Calculated properties

TiTaMo6 (P4/mmm), at 1.5 GPa by LDA → electronic DOS in a window of about ±0.2 eV centered on the Fermi energy 0.581 states/eV per atom